Computed values

Compound; Space group; System; Method; Remark; Result
Si; -; (Au_Si + Oᵢ) complex, energetically preferred configuration in each charge state; DD-r2SCAN; -; "relaxation volume in charge state -1 with the Fermi level at the valence band maximum 13.0 Å³; relaxation volume in charge state -1 with the Fermi level at the conduction band minimum 15.7 Å³; (dE_f/dε_∥)_min over orientations, (001) biaxial strain, tension positive, q = -1, E_F = E_VBM -140 meV/%; maximum dE_f/dε over defect orientations for biaxial tensile strain in the (001) plane, q = -1, E_F at the VBM -24 meV/%; strain derivative of the defect formation energy for uniaxial stress along [110] (tensile strain positive), charge state -1, E_F at the VBM, minimum over defect orientations -132 meV/%; maximum strain derivative of the defect formation energy over orientations, uniaxial tension along [110], charge state -1, Fermi level at the VBM 31 meV/%"
amorphous In-Ga-Zn oxide (In:Ga:Zn = 4:1:1); -; "O atom (bonded to 2 In and 2 Ga; 2.86 Å from the defect) at an O vacancy with one H 4.1 Å away (charge -1; as H on metal; the missing O was bonded to 3 In and 1 Ga; the metals nearest to the vacant site are In at 1.6 Å, In at 1.7 Å, In at 2.5 Å, In at 3.3 Å and In at 3.4 Å)"; LAK on r2SCAN geometries; "such values missed their lab check; a learned potential made the glass; it may ionize in a larger cell; metals trap two of the electrons, and in HSE06 such forms are almost never as stable as charge +1"; nuclear quadrupole coupling constant C_Q of ¹⁷O 3.60 MHz
the reaction Ru(acac)2(CO)2* → Ru(acac)(CO)2* + acac* on Ru(10-15) precovered with 4.1 CH3 per nm²; -; 1.69 nm² cell, acac: acetylacetonate; optB88-vdW//rev-vdW-DF2; "the same calculation in rev-vdW-DF2 missed its lab check on clean surfaces' barriers; DFT didn't follow the whole path"; E_a from the adsorbed reactant 0.58 eV
Re; P63/mmc; C migration by the interstitial mechanism, in the fastest direction, within the (001) plane, under 1 bar each of CH4 and H2, as if the solution stayed dilute and no compound formed; r2SCAN + harmonic transition-state theory; "this method missed its lab check on diffusivities; beyond the dilute limit, so only a formal value"; log₁₀ of the permeability Φ (atoms m⁻¹ s⁻¹) at 800 °C 11.6
SiC; P6₃mc, hexagonal; Si-site Ga impurity at the basal 90° Shockley partial dislocation with C core, 4H polytype, Burgers vector 1/3⟨1-100⟩, line along ⟨11-20⟩, glide plane (0001), core structure: glide set, with the single-period reconstruction, one defect per 12.3 Å of line; r²SCAN; this method missed its lab check in Si; "E_b to the dislocation (E_b > 0 attractive), E_F − E_VBM = 0.51 eV 0.49 eV; E_b to the dislocation (E_b > 0 attractive), E_F − E_VBM = 2.07 eV 0.49 eV"
free-standing Hf₀.₅Zr₀.₅O₂ slab (parent phase: polar orthorhombic Pca21, orientation: (011), cation layers: 8); -; [001] polar axis, alternating Hf/Zr cation planes, OH⁻ adsorption on the positive face and H⁺ adsorption on the negative face, 3 of each per 75 Å² (1×2) cell; r2SCAN+rVV10; "not checked against measurements; it may have no barrier to the lower form; only metastable"; mean Bader charge of the cations in cation layer 2 from the face the polarization points toward 2.67 e
bixbyite In₂O₃; -; Se_O center, charge +1, spin 1/2, about C1 symmetry, nucleus: O with 4 In at 2.22 to 2.49 Å and 1 Se at 2.36 Å, 2.36 Å from the atom with the most spin; r2SCAN on HSE06 geometries; this charge is never the stable one; "quadrupolar coupling constant χ of oxygen-17 -4.56 MHz; site spin magnetisation (Voronoi-cell integration) 0.344 electrons"
fluorinated monoclinic HfO2(001), with 7.6 bridging F per nm²; -; Cl atom (bonded to Cl, and to Hf of the surface) of intact adsorbed Cl2, coverage 0.95 per nm²; r2SCAN ΔSCF on r2SCAN+rVV10 geometries; "its lab check passed, but had no case like this; one of several forms of this termination; the surface is metastable, as it has a lower form; less sure, as electrons probably drifted into a level that the hole pulls down"; E_B(Cl 2p3/2) (adsorbate-free surface E_vac = 0, calibrated to one experimental line) 206.93 eV
SiCl₃I* dissociation to SiCl₃* and I* on Mo/Si-terminated t-MoSi₂(110); -; -; harmonic transition-state theory on r2SCAN+rVV10//rev-vdW-DF2; the same calculation in rev-vdW-DF2 missed its lab check on barriers; "log10 of the forward rate coefficient in s⁻¹ at 200 °C 10.3; log10 of the forward rate coefficient in s⁻¹ at 300 °C 10.7; log10 of the forward rate coefficient in s⁻¹ at 400 °C 10.9; lg(k_rev/s⁻¹) at 300 °C, site-normalised, unit coverages 6.4; log10 γ at 300 °C, γ = reaction probability per gas-surface collision 0.0"
monoclinic ZrO2; P21/c; Ga on Zr's site next to Si on Zr's site, charge 0, spin 1/2, about C1 symmetry, nucleus: O with 1 O at 2.13 Å and 3 Zr at 2.16 to 2.22 Å, with the most spin; HSE; a lower, rearranged state exists; "smallest-magnitude principal value of the ¹⁷O hyperfine tensor 7.22 MHz; principal component of A(¹⁷O) with the second-largest magnitude 8.39 MHz; oxygen-17 hyperfine interaction tensor eigenvalue farthest from zero -268 MHz; core spin-polarisation contribution to A_iso(¹⁷O) 79.4 MHz"
reaction ScCp3* → Sc(cyclo[CCHCHCHCH])Cp2* + H* on Al/Sc-terminated Al3Sc(111) precovered with 15.3 Al per nm²; -; cell cross-section 2.03 nm^2; rev-vdW-DF2; "this method missed its lab check on clean surfaces' barriers; the barrier may be too high, as the path starts above the reactants' lowest state; the surface itself rearranges; a lower path, on which other bonds change too, may exist; the barrier may be too low, as DFT didn't follow the whole path"; "transition-state energy referenced to the vapor-phase reactant -0.17 eV; change in apparent activation energy relative to the clean surface, both measured from the gas phase 0.28 eV"
reaction Rh(MeCp)(chd)* → Rh(chd)* + (MeCp)* on Rh(111) precovered with 10.2 H per nm²; -; 1.57 nm² cell, chd: 1,3-cyclohexadiene; harmonic transition-state theory on RPBE//rev-vdW-DF2; "the path may rise further; only an estimate, as no saddle converged; may be too fast, as any rise to the separated fragments isn't counted; the reactant is unbound in this method, so this means little"; "log10 of the forward rate coefficient in s⁻¹ at 200 °C 1.9; log10 of the forward rate coefficient in s⁻¹ at 300 °C 3.5; log10 of the forward rate coefficient in s⁻¹ at 400 °C 4.7"